Simulation summary

When amorphous solid Al<sub>2</sub>Ca (melt-quench model) is calculated with PBEsol (remark: a learned potential made the glass), the typical Ca–Ca nearest-neighbor distance is 3.53 angstrom, the characteristic distance from Ca to its nearest Al neighbour is 3.06 angstrom and the typical Al–Al nearest-neighbor distance is 2.64 angstrom.

We ran r2SCAN+rVV10 on SiMe3(NMe2) adsorbed on bare In0.5Ga0.5As(110) (coverage 0.69 per nm², intact) (remark: the alloy is an ordered stand-in) and found that its sum of the net atomic Bader charges over the adsorbate is 0.05 e and its adsorption-induced vacuum level shift is -0.85 eV.

When tetragonal (P42/nmc) Hf0.5Zr0.5O2 with La on 3.12% of the cation sites, Y on 3.12% of the cation sites and compensating vacancies on 1.56% of the O sites (stress-free, one quasi-random Hf15Zr15LaYO63 cell) is calculated with r2SCAN+rVV10 (remark: the tetragonal cell is distorted, and is tetragonal only on average), the cell volume divided by the number of cation sites is 33.80 Å³.

When a freestanding 1.26-nm-diameter nanowire oriented along the [100] direction of molybdenum (Mo) in Im-3m (25 atoms/cell) is calculated with r²SCAN, the fraction of bulk bonds broken in the ideal cut (bond cutoff 3.28 Å) is 22 % and the fraction of atoms with CN < CN_bulk in the ideal bulk-truncated structure is 64 %.

We ran r²SCAN on a Si dangling bond (Si₂Ge back-bonds) near the interface of HfO<sub>2</sub>/SiO<sub>2</sub> with Si<sub>0.75</sub>Ge<sub>0.25</sub>(001) strained to the Si lattice (0.4 Å into the Si0.75Ge0.25 from interface 1, the upper (001) face of Si0.75Ge0.25 against SiO2, total charge +1, reaction: Si-H → bare Si + H in a nearby bond) (remark: one path at one site in one model; the same calculation in HSE06 missed its lab check) and found that its energy of the transition state relative to the neutral passivated site alone and a hole at the valence edge of Si0.75Ge0.25 is 2.56 eV.

When a C atom (bonded to 3 H and Ga; one of 2 alike) of intact adsorbed GaMe3 on bare (010) surface of NiSi (space group Pnma, b < a and b < c) (surface coverage 0.89 nm⁻²) is calculated with RPBE ΔSCF on r2SCAN+rVV10 geometries (remark: its lab check passed, but had no case like this; the thin slab distorts; the surface is metastable, as it has a lower form; at best metastable, as a reacted form is lower), the binding energy E<sub>b</sub> of the carbon 1s level with respect to the Fermi energy after calibration to one experimental line is 283.22 eV.

We ran r²SCAN on nitrogen substituting for oxygen in amorphous indium gallium zinc oxide (In:Ga:Zn = 1:3:2) (charge 0, with N bonded to Zn at 1.90 Å, Ga at 1.90 Å, In at 2.21 Å) (remark: a learned potential made the glass) and found that its net Bader charge of that nitrogen atom is -1.14 e.

We ran transition-state theory on HSE06-D3(BJ)//r2SCAN+rVV10 with a CCSD(T) cluster correction on the reaction BCl3(g) + H* → BCl2* + HCl(g) (exchange with a surface group; the two bonds swap partners) at a surface Si atom on hydrogen-terminated Si(111) surface (A<sub>cell</sub> = 1.15 nm²) (remark: not checked against measurements) and found that its log10 of the barrier-crossing rate in s⁻¹ per vacant site from the gas phase at 400 °C and 1 Torr is -9.6, its log10 of the barrier-crossing rate in s⁻¹ per vacant site from the gas phase at 600 °C and 1 Torr is -6.8, its log10 of the barrier-crossing rate in s⁻¹ per vacant site from the gas phase at 800 °C and 1 Torr is -5.0, its log10 of the barrier-crossing rate in s⁻¹ per vacant site from the gas phase at 1000 °C and 1 Torr is -3.8, its log10 of the rate constant (s⁻¹) for reaction from the adsorbed state at 400 °C is -1.2 and its log10 of the rate constant (s⁻¹) for reaction from the adsorbed state at 600 °C is 1.9.

We ran rev-vdW-DF2 on gaseous La2(C4H14NSi2)6 in the saturated vapor over solid La2(C4H14NSi2)6 (C4H14NSi2 has SMILES C[SiH](C)[N-][SiH](C)C) (molecular solid, space group: P-1, formula units per primitive cell: 2) (remark: this method missed its lab check on differences between like compounds; melting and decomposition are ignored; this method overstates metal-organics' vapor pressures, on average over tenfold; this functional's sublimation energies depend on the pseudopotentials) and found that its vapor mole fraction y<sub>i</sub> at P<sub>sat</sub> = 1 Torr is 3.1e-06.

We ran r2SCAN+rVV10//rev-vdW-DF2 on *SiH<sub>2</sub> → *SiH + *H over Ru(10-11) (remark: the same calculation in rev-vdW-DF2 missed its lab check) and found that its forward barrier E<sub>a</sub>,fwd, referenced to the adsorbed reactant is 0.06 eV.

When the He–Pb pair (neutral atoms, isolated) (lowest-energy state found, classical scattering from the repulsive branch, as a function of c.m. collision energy) is calculated with scalar-relativistic Hartree-Fock (remark: not checked against measurements), the σ<sub>MT</sub>(E = 100 eV) is 2.00 Å², the σ<sub>MT</sub>(E = 300 eV) is 1.01 Å², the σ<sub>MT</sub>(E = 1000 eV) is 0.430 Å² and the σ<sub>MT</sub>(E = 3000 eV) is 0.170 Å².

We ran rev-vdW-DF2//r2SCAN+rVV10 on SiH3(NMe2) adsorbed on fluorinated wurtzite ZnO(10-10), with 11.9 F per nm² (coverage 0.75 per nm², intact) (remark: not checked against measurements; the surface is metastable, as it has a lower form; at best metastable, as a reacted form is lower in r2SCAN+rVV10; a bond of the surface opens) and found that its ΔE<sub>ads</sub> (negative means binding) is -1.25 eV.

We ran r²SCAN on a threefold-coordinated N with a dangling bond (bonded to three Ga) near SiO<sub>2</sub>/GaN interfaces on polar GaN faces (0.8 Å into the GaN from interface 2, the N face, (000-1), of GaN against SiO2, total charge 0, reaction: N• + H2 → N-H + H) (remark: one path at one site in one model; the reactants have a lower arrangement; only H's modes are counted; not checked against measurements) and found that its zero-point energy correction to the forward activation energy, with hydrogen is -0.053 eV, its change in forward barrier height due to zero-point energy, deuterated is -0.038 eV, its ZPE(transition state) − ZPE(final state) for hydrogen is -0.045 eV, its ΔZPE‡_rev (D) is -0.032 eV, its ΔE<sub>ZPE</sub> (reaction, H) is -0.008 eV and its reaction-energy shift from zero-point motion for ²H is -0.006 eV.

We ran r²SCAN on magnesium interstitial in amorphous MgSiO<sub>3</sub> (q = +2 e, Fermi level in mid-gap, arithmetic mean over the global-minimum sites of the cells) (remark: not checked against measurements; a learned potential made the glass; the glass settled further in some cells) and found that its solution energy with bulk magnesium as the reference state is -2.31 eV and its dissolution energy with respect to a free Mg atom is -4.02 eV.

We ran rev-vdW-DF2//r2SCAN+rVV10 on the removal of one surface atom as H2O(g) on rearranged form of fluorinated monoclinic ZrO2(-111), with F, after adsorbing 3.0 HF per nm² (1.33 nm² cell) (remark: not checked against measurements; a rebuilt layer, which a real surface needn't reach; an upper bound) and found that its ΔE<sub>rem</sub> (minimum over sites found, any ligands supplied by the surface) is 1.46 eV.

When an O atom (neighbours Ga at 1.80 Å (which has 4 O), Zn at 1.96 Å (4 O), Zn at 1.96 Å (4 O)) in amorphous oxide with a metal composition of In:Ga:Zn = 1:1:2 (sample 2, generated by quenching, no defect introduced, smeared by 1 eV, energy axis anchored to the peak position measured for ZnO) is calculated with LAK with a full core hole on r2SCAN geometries (remark: not checked against measurements; a learned potential made the glass), the σ<sub>peak</sub> (O K-edge absorption, 1st of 4 peaks) is 1.09 Mb, the σ<sub>peak</sub> (O K-edge, 2nd of 4 peaks) is 0.95 Mb, the O K-edge NEXAFS cross section at the 3rd of 4 maxima is 0.45 Mb and the O K-edge XAS peak cross-section (peak 4 of 4) is 0.42 Mb.